1. Sc3AsTe3 (I4132): DFT-HSE06 theoretical energy band gap 0.00 eV